RuO2 on c-BN(001) was studied in r2SCAN with HSE06 band edges (remark: this method failed its lab check), where its n-type barrier height equals 3.87 eV and its p-type barrier height equals 1.91 eV.

Within r2SCAN+rVV10 with HSE06 band edges, Fd-3m LuIr2(111) on Pnnm InS(010) (remark: this method failed a lab check: a barrier's change between two metals on one substrate) is found to have an n-type barrier height of 0.81 eV and a p-type barrier height of 1.07 eV.